DFT results

With DFT-PBEsol, we obtain for diffusion of the Se_As-V_As complex in zinc-blende GaAs (path: the lowest for long-range travel, charge -2) a diffusion energy barrier of 2.41 eV.